Computed values

cobalt aluminum indium oxide (Co2AlInO8) [P-1, triclinic], no spin; r2SCAN (remark: doubtful); unit cell dimension b: 5.050 angstrom
Ti4AlC2S [P-6m2]; LDA; density of states N(E) averaged over approximately EF ± 0.2 eV: 0.287 states/eV per atom